First-principles data

Calculations on a (010)-oriented surface of monoclinic Y₂IrNi intermetallic [P2₁/m] (4.1-Å-thick slab) with r²SCAN (remark: doubtful) yield a density of states within about 0.2 eV of the Fermi level of 0.795 states/eV per atom. Calculations on a (100)-oriented surface of tetragonal TbZrSb (terbium zirconium antimonide) [I4/mmm] (4.2-Å-thick slab) with GGA-PBEsol yield a density of states within about 0.2 eV of the Fermi level of 3.414 states/eV per atom, a spin polarisation near the Fermi level of -65.01 % and a largest spin moment on one atom of 5.860 μB. Calculations on a (010)-oriented surface of monoclinic In₂AlF₆ (indium aluminum fluoride) [C2/m] (14.5-Å-thick slab) with LDA yield a density of states within about 0.2 eV of the Fermi level of 0.061 states/eV per atom. Calculations on a (100)-oriented surface of monoclinic Pt₄CuGa intermetallic [C2/m] (5.5-Å-thick slab) with GGA-PBEsol yield a density of states within about 0.2 eV of the Fermi level of 0.935 states/eV per atom.